Computed values

* amorphous phase of TiO2, one Ne atom, transition state at a single cell's bottleneck: centre to nearest atom of the empty glass 1.62 Å, ring composition 7 Ti and 7 O, shortest guest–glass separation Ne···O 2.18 Å: r2SCAN+rVV10 (remark: a learned potential made the glass; bonds of the glass change; the barrier is only a lower bound for its path) Bader charge on Ne -0.06 e, largest atomic displacement u_max (glass atoms only) 0.82 Å, glass strain energy 0.77 eV
* amorphous SiO2 of ordinary density, built by bond switching, one Ne atom, at one cell's bottleneck, in a ring of 7 Si and 7 O atoms, centred 2.39 Å from the nearest atom of the undisturbed glass, closest contact Ne to O 2.49 Å, at the transition state: r2SCAN+rVV10 (remark: the glass is a bond-switching model; the top is approximate, as no saddle converged) Bader charge on Ne -0.03 e, largest atomic displacement u_max (glass atoms only) 0.11 Å, glass strain energy 0.04 eV
* amorphous Si:H at 10 at.% H concentration (cell composition H12Si108), one Ne atom, at rest in the lowest-energy site of one cell, centered 2.27 Å from the nearest atom of the pristine glass, shortest contact Ne–H 2.35 Å: r2SCAN+rVV10 (remark: a learned potential made the glass) Bader charge on Ne -0.04 e, largest atomic displacement u_max (glass atoms only) 0.09 Å, glass strain energy 0.01 eV
* fluorinated silica glass (SiOF) at 7 at.% F (simulated as Si36F8O68), one Ne atom, at rest in the lowest-energy site of one cell, centered 3.19 Å from the nearest atom of the pristine glass, shortest contact Ne–O 3.19 Å: r2SCAN+rVV10 (remark: the glass is a bond-switching model) Bader charge on Ne -0.01 e, largest atomic displacement u_max (glass atoms only) 0.01 Å, glass strain energy 0.00 eV
* amorphous phase of Si3N4, one Ne atom, at rest in the lowest-energy site of one cell, centered 2.7 Å from the nearest atom of the pristine glass, shortest contact Ne–N 2.72 Å: r2SCAN+rVV10 (remark: a learned potential made the glass) Bader charge on Ne -0.04 e, largest atomic displacement u_max (glass atoms only) 0.03 Å, glass strain energy 0.01 eV